DFT results

crystal, system, method, remark, result
Si(001) with an overlayer of SiO₂ (model 3), Si atom (bonded to 1 H at 1.47 Å and 3 O at 1.61 to 1.64 Å; 3.6 Å into the amorphous SiO2 from the interface) in a stack, HSE06 ΔSCF, atoms' shifts narrowly missed their lab check; one small model of the interface; the frozen core made Si's shifts 12% too large in test molecules; includes this model's interface dipole, core-level Si 2p binding-energy shift (relative to the mean line inside the Si) 3.64 eV
Si, "aluminum–aluminum defect pair (Al_{Si}–Al_{Si}), charge 0, atom: Si with 3 Si at 2.34 to 2.37 Å and 1 Al at 2.39 Å, 2.4 Å from the defect", r²SCAN ΔSCF, such values missed their lab check; one k-point can split like atoms by about 0.3 eV; the frozen core may make Si's shifts 10 to 20% too large, core-level Si 2p binding-energy shift (relative to the perfect crystal) -0.45 eV; initial-state part of the Si 2p shift (relative to the perfect crystal) -0.39 eV; final-state (screening) part of the Si 2p shift (relative to the perfect crystal) -0.06 eV
4H-SiC/SiO₂ heterostructure formed on the polar faces, "Si atom (bonded to 1 O at 1.69 Å, 1 H at 1.72 Å and 3 C at 1.90 to 1.91 Å; bonded to the added H; 0.8 Å into the 4H-SiC from the interface at the Si face (0001) of 4H-SiC) at interstitial H (charge -1; 2.5 Å into the 4H-SiC from the interface at the Si face (0001) of 4H-SiC) in a stack", PBEsol ΔSCF on HSE06 geometries, atoms' shifts narrowly missed their lab check; one small model of the interface; the frozen core made Si's shifts 12% too large in test molecules, core-level Si 2p binding-energy shift (relative to the same atom without the defect) -0.79 eV; initial-state part of the Si 2p shift (relative to the same atom without the defect) -0.67 eV; final-state (screening) part of the Si 2p shift (relative to the same atom without the defect) -0.12 eV